Relaxed structures from a DFT study of SiH2OC(CF3)(CHC(CF3)(O)) adsorbed on Ir(100)

They can include metastable forms and reference structures, such as a clean host or a free molecule. Learned potentials proposed many of the starting structures, and made any amorphous part.

A slab (C5F6H3Ir125O2Si), relaxed in rev-vdW-DF2 with the first 75 atoms held:
142
Lattice="13.643 0 0 0 13.643 0 0 0 25" pbc="T T F"
Ir 0 0 6
Ir 2.729 0 6
Ir 5.457 0 6
Ir 8.186 0 6
Ir 10.914 0 6
Ir 0 2.729 6
Ir 2.729 2.729 6
Ir 5.457 2.729 6
Ir 8.186 2.729 6
Ir 10.914 2.729 6
Ir 0 5.457 6
Ir 2.729 5.457 6
Ir 5.457 5.457 6
Ir 8.186 5.457 6
Ir 10.914 5.457 6
Ir 0 8.186 6
Ir 2.729 8.186 6
Ir 5.457 8.186 6
Ir 8.186 8.186 6
Ir 10.914 8.186 6
Ir 0 10.914 6
Ir 2.729 10.914 6
Ir 5.457 10.914 6
Ir 8.186 10.914 6
Ir 10.914 10.914 6
Ir 1.364 1.364 7.929
Ir 4.093 1.364 7.929
Ir 6.822 1.364 7.929
Ir 9.55 1.364 7.929
Ir 12.279 1.364 7.929
Ir 1.364 4.093 7.929
Ir 4.093 4.093 7.929
Ir 6.822 4.093 7.929
Ir 9.55 4.093 7.929
Ir 12.279 4.093 7.929
Ir 1.364 6.822 7.929
Ir 4.093 6.822 7.929
Ir 6.822 6.822 7.929
Ir 9.55 6.822 7.929
Ir 12.279 6.822 7.929
Ir 1.364 9.55 7.929
Ir 4.093 9.55 7.929
Ir 6.822 9.55 7.929
Ir 9.55 9.55 7.929
Ir 12.279 9.55 7.929
Ir 1.364 12.279 7.929
Ir 4.093 12.279 7.929
Ir 6.822 12.279 7.929
Ir 9.55 12.279 7.929
Ir 12.279 12.279 7.929
Ir 0 0 9.859
Ir 2.729 0 9.859
Ir 5.457 0 9.859
Ir 8.186 0 9.859
Ir 10.914 0 9.859
Ir 0 2.729 9.859
Ir 2.729 2.729 9.859
Ir 5.457 2.729 9.859
Ir 8.186 2.729 9.859
Ir 10.914 2.729 9.859
Ir 0 5.457 9.859
Ir 2.729 5.457 9.859
Ir 5.457 5.457 9.859
Ir 8.186 5.457 9.859
Ir 10.914 5.457 9.859
Ir 0 8.186 9.859
Ir 2.729 8.186 9.859
Ir 5.457 8.186 9.859
Ir 8.186 8.186 9.859
Ir 10.914 8.186 9.859
Ir 0 10.914 9.859
Ir 2.729 10.914 9.859
Ir 5.457 10.914 9.859
Ir 8.186 10.914 9.859
Ir 10.914 10.914 9.859
Ir 1.358 1.376 11.804
Ir 4.103 1.375 11.803
Ir 6.825 1.364 11.811
Ir 9.55 1.364 11.809
Ir 12.276 1.361 11.807
Ir 1.366 4.091 11.806
Ir 4.098 4.091 11.807
Ir 6.825 4.093 11.809
Ir 9.55 4.09 11.808
Ir 12.275 4.095 11.804
Ir 1.348 6.832 11.828
Ir 4.094 6.817 11.797
Ir 6.825 6.814 11.802
Ir 9.551 6.817 11.799
Ir 12.299 6.836 11.832
Ir 9.546 9.55 11.8
Ir 1.358 9.551 11.834
Ir 4.093 9.553 11.814
Ir 6.824 9.551 11.802
Ir 12.281 9.552 11.825
Ir 1.37 12.268 11.835
Ir 4.093 12.271 11.823
Ir 6.818 12.281 11.813
Ir 9.55 12.281 11.802
Ir 12.299 12.264 11.828
Ir 2.736 0.022 13.64
Ir 5.463 0.004 13.628
Ir 10.911 0.001 13.628
Ir 13.637 0.026 13.622
Ir 2.731 2.731 13.626
Ir 5.463 2.734 13.628
Ir 8.187 2.728 13.629
Ir 10.916 2.729 13.628
Ir 13.64 2.732 13.626
Ir -0.001 5.432 13.635
Ir 2.732 5.448 13.622
Ir 5.456 5.459 13.628
Ir 8.19 5.458 13.627
Ir 10.913 5.453 13.628
Ir 2.766 8.154 13.617
Ir 5.475 8.177 13.617
Ir 8.183 8.185 13.623
Ir 10.881 8.173 13.618
Ir 5.473 10.907 13.631
Ir 8.183 10.914 13.626
Ir 10.88 10.92 13.62
Ir 8.19 13.641 13.63
Ir 13.638 8.155 13.71
Ir 2.755 10.889 13.719
Ir 13.582 10.961 13.801
O 0.112 8.693 15.646
C 13.585 10.026 15.762
C 2.506 10.868 15.838
C 1.016 11.012 15.765
Si 2.992 13.59 15.984
F 2.69 8.45 16.232
H 0.699 11.965 16.202
O 3.128 11.959 16.43
F 11.325 9.635 16.494
H 4.211 0.546 16.598
H 1.781 0.497 16.68
C 3.058 9.687 16.675
F 4.402 9.705 16.718
C 12.448 10.336 16.759
F 12.12 11.649 16.797
F 2.597 9.784 17.942
F 12.858 9.984 18.001

A slab (C5F6H3Ir125O2Si), relaxed in rev-vdW-DF2 with the first 75 atoms held:
142
Lattice="13.643 0 0 0 13.643 0 0 0 25" pbc="T T F"
Ir 0 0 6
Ir 2.729 0 6
Ir 5.457 0 6
Ir 8.186 0 6
Ir 10.914 0 6
Ir 0 2.729 6
Ir 2.729 2.729 6
Ir 5.457 2.729 6
Ir 8.186 2.729 6
Ir 10.914 2.729 6
Ir 0 5.457 6
Ir 2.729 5.457 6
Ir 5.457 5.457 6
Ir 8.186 5.457 6
Ir 10.914 5.457 6
Ir 0 8.186 6
Ir 2.729 8.186 6
Ir 5.457 8.186 6
Ir 8.186 8.186 6
Ir 10.914 8.186 6
Ir 0 10.914 6
Ir 2.729 10.914 6
Ir 5.457 10.914 6
Ir 8.186 10.914 6
Ir 10.914 10.914 6
Ir 1.364 1.364 7.929
Ir 4.093 1.364 7.929
Ir 6.822 1.364 7.929
Ir 9.55 1.364 7.929
Ir 12.279 1.364 7.929
Ir 1.364 4.093 7.929
Ir 4.093 4.093 7.929
Ir 6.822 4.093 7.929
Ir 9.55 4.093 7.929
Ir 12.279 4.093 7.929
Ir 1.364 6.822 7.929
Ir 4.093 6.822 7.929
Ir 6.822 6.822 7.929
Ir 9.55 6.822 7.929
Ir 12.279 6.822 7.929
Ir 1.364 9.55 7.929
Ir 4.093 9.55 7.929
Ir 6.822 9.55 7.929
Ir 9.55 9.55 7.929
Ir 12.279 9.55 7.929
Ir 1.364 12.279 7.929
Ir 4.093 12.279 7.929
Ir 6.822 12.279 7.929
Ir 9.55 12.279 7.929
Ir 12.279 12.279 7.929
Ir 0 0 9.859
Ir 2.729 0 9.859
Ir 5.457 0 9.859
Ir 8.186 0 9.859
Ir 10.914 0 9.859
Ir 0 2.729 9.859
Ir 2.729 2.729 9.859
Ir 5.457 2.729 9.859
Ir 8.186 2.729 9.859
Ir 10.914 2.729 9.859
Ir 0 5.457 9.859
Ir 2.729 5.457 9.859
Ir 5.457 5.457 9.859
Ir 8.186 5.457 9.859
Ir 10.914 5.457 9.859
Ir 0 8.186 9.859
Ir 2.729 8.186 9.859
Ir 5.457 8.186 9.859
Ir 8.186 8.186 9.859
Ir 10.914 8.186 9.859
Ir 0 10.914 9.859
Ir 2.729 10.914 9.859
Ir 5.457 10.914 9.859
Ir 8.186 10.914 9.859
Ir 10.914 10.914 9.859
Ir 1.359 1.357 11.813
Ir 4.091 1.365 11.823
Ir 6.828 1.358 11.822
Ir 9.549 1.368 11.807
Ir 12.279 1.365 11.808
Ir 1.371 4.086 11.815
Ir 4.088 4.096 11.808
Ir 6.833 4.102 11.805
Ir 9.551 4.093 11.81
Ir 12.279 4.096 11.808
Ir 1.353 6.822 11.795
Ir 4.094 6.821 11.806
Ir 6.83 6.822 11.8
Ir 9.553 6.823 11.808
Ir 12.277 6.823 11.81
Ir 9.554 9.55 11.808
Ir 12.276 9.546 11.804
Ir 1.378 9.558 11.818
Ir 4.093 9.553 11.835
Ir 6.817 9.559 11.82
Ir 1.363 12.271 11.812
Ir 4.083 12.275 11.814
Ir 6.81 12.276 11.836
Ir 9.553 12.28 11.804
Ir 12.273 12.282 11.805
Ir 8.21 0.006 13.633
Ir 10.914 0.003 13.63
Ir 13.628 0.001 13.632
Ir 8.19 2.731 13.631
Ir 10.915 2.73 13.628
Ir 13.634 2.73 13.627
Ir 2.704 2.756 13.645
Ir 5.457 2.752 13.648
Ir 0.001 5.458 13.628
Ir 2.725 5.475 13.628
Ir 5.46 5.464 13.623
Ir 8.19 5.462 13.628
Ir 10.916 5.457 13.628
Ir 0 8.184 13.628
Ir 2.719 8.164 13.621
Ir 5.467 8.154 13.624
Ir 8.189 8.183 13.629
Ir 10.915 8.185 13.629
Ir 8.219 10.914 13.628
Ir 10.921 10.914 13.627
Ir 13.619 10.913 13.623
Ir 2.715 0.009 13.687
Ir 5.446 0.005 13.673
Ir 2.611 10.921 13.695
Ir 5.573 10.893 13.754
O 4.063 10.833 15.259
C 3.354 0.219 15.713
C 4.963 11.76 15.668
C 4.734 13.227 15.658
Si 4.787 2.635 15.902
O 3.422 1.596 16.018
H 5.439 0.068 16.352
H 4.24 3.867 16.535
F 1.189 0.315 16.741
F 2.142 11.997 16.683
H 5.863 2.075 16.783
F 6.068 9.934 16.773
C 5.809 11.249 16.85
C 2.379 13.322 16.788
F 6.983 11.916 16.924
F 5.138 11.47 18.008
F 2.906 13.533 18.022

A slab (C5F6H3Ir125O2Si), relaxed in rev-vdW-DF2 with the first 75 atoms held:
142
Lattice="13.643 0 0 0 13.643 0 0 0 25" pbc="T T F"
Ir 0 0 6
Ir 2.729 0 6
Ir 5.457 0 6
Ir 8.186 0 6
Ir 10.914 0 6
Ir 0 2.729 6
Ir 2.729 2.729 6
Ir 5.457 2.729 6
Ir 8.186 2.729 6
Ir 10.914 2.729 6
Ir 0 5.457 6
Ir 2.729 5.457 6
Ir 5.457 5.457 6
Ir 8.186 5.457 6
Ir 10.914 5.457 6
Ir 0 8.186 6
Ir 2.729 8.186 6
Ir 5.457 8.186 6
Ir 8.186 8.186 6
Ir 10.914 8.186 6
Ir 0 10.914 6
Ir 2.729 10.914 6
Ir 5.457 10.914 6
Ir 8.186 10.914 6
Ir 10.914 10.914 6
Ir 1.364 1.364 7.929
Ir 4.093 1.364 7.929
Ir 6.822 1.364 7.929
Ir 9.55 1.364 7.929
Ir 12.279 1.364 7.929
Ir 1.364 4.093 7.929
Ir 4.093 4.093 7.929
Ir 6.822 4.093 7.929
Ir 9.55 4.093 7.929
Ir 12.279 4.093 7.929
Ir 1.364 6.822 7.929
Ir 4.093 6.822 7.929
Ir 6.822 6.822 7.929
Ir 9.55 6.822 7.929
Ir 12.279 6.822 7.929
Ir 1.364 9.55 7.929
Ir 4.093 9.55 7.929
Ir 6.822 9.55 7.929
Ir 9.55 9.55 7.929
Ir 12.279 9.55 7.929
Ir 1.364 12.279 7.929
Ir 4.093 12.279 7.929
Ir 6.822 12.279 7.929
Ir 9.55 12.279 7.929
Ir 12.279 12.279 7.929
Ir 0 0 9.859
Ir 2.729 0 9.859
Ir 5.457 0 9.859
Ir 8.186 0 9.859
Ir 10.914 0 9.859
Ir 0 2.729 9.859
Ir 2.729 2.729 9.859
Ir 5.457 2.729 9.859
Ir 8.186 2.729 9.859
Ir 10.914 2.729 9.859
Ir 0 5.457 9.859
Ir 2.729 5.457 9.859
Ir 5.457 5.457 9.859
Ir 8.186 5.457 9.859
Ir 10.914 5.457 9.859
Ir 0 8.186 9.859
Ir 2.729 8.186 9.859
Ir 5.457 8.186 9.859
Ir 8.186 8.186 9.859
Ir 10.914 8.186 9.859
Ir 0 10.914 9.859
Ir 2.729 10.914 9.859
Ir 5.457 10.914 9.859
Ir 8.186 10.914 9.859
Ir 10.914 10.914 9.859
Ir 9.573 1.343 11.841
Ir 1.369 1.372 11.797
Ir 4.099 1.371 11.805
Ir 6.827 1.366 11.801
Ir 12.261 1.355 11.829
Ir 1.371 4.097 11.807
Ir 4.092 4.095 11.814
Ir 6.821 4.094 11.807
Ir 9.546 4.086 11.805
Ir 12.278 4.09 11.801
Ir 1.354 6.828 11.821
Ir 4.094 6.816 11.817
Ir 6.818 6.822 11.81
Ir 9.548 6.815 11.802
Ir 12.29 6.827 11.815
Ir 4.092 9.547 11.818
Ir 6.818 9.545 11.807
Ir 1.364 9.551 11.808
Ir 9.563 9.562 11.82
Ir 12.276 9.555 11.815
Ir 1.376 12.286 11.799
Ir 4.098 12.278 11.805
Ir 6.819 12.277 11.803
Ir 9.553 12.274 11.828
Ir 12.268 12.286 11.814
Ir 0.04 0.022 13.612
Ir 2.743 0.01 13.62
Ir 5.457 0 13.626
Ir 8.159 0.006 13.626
Ir 0.003 2.733 13.623
Ir 2.729 2.727 13.629
Ir 5.463 2.727 13.628
Ir 8.184 2.729 13.629
Ir 10.915 2.75 13.638
Ir 13.639 5.433 13.632
Ir 2.729 5.455 13.632
Ir 5.46 5.456 13.63
Ir 8.187 5.454 13.627
Ir 10.914 5.45 13.625
Ir 5.456 8.186 13.635
Ir 8.181 8.182 13.626
Ir 10.896 8.153 13.613
Ir 2.737 10.924 13.617
Ir 5.459 10.915 13.627
Ir 8.158 10.907 13.624
Ir 0.019 10.96 13.646
Ir 10.929 0.011 13.719
Ir 2.706 8.195 13.685
Ir 13.612 8.152 13.669
Ir 10.875 10.832 13.8
O 11.257 13.05 15.628
C 11.932 10.621 15.735
C 13.438 10.582 15.678
C 10.984 11.734 15.767
Si 1.804 8.47 15.874
O 0.206 9.224 15.896
H 11.534 9.711 16.198
F 8.786 12.358 16.526
H 1.421 7.199 16.552
F 1.828 11.521 16.581
C 0.48 11.492 16.718
F 0.045 12.763 16.657
H 2.696 9.252 16.775
F 9.357 10.267 16.801
C 9.828 11.536 16.77
F 0.216 11.028 17.966
F 10.288 11.828 18.012
